Calculated properties

Q: What does r²SCAN+rVV10 give for antipolar orthorhombic HfO2 (Pbca) with 3.12 cat.% Al, 3.12 cat.% Gd and charge-compensating oxygen vacancies (1.56% of O sites) (stress-free, one quasi-random Hf30AlGdO63 cell)?
A: The average Bader charge of Al is 2.59 e, the average Bader charge of Hf is 2.73 e, the average Bader charge of Gd is 2.21 e and the average Bader charge of O is -1.37 e.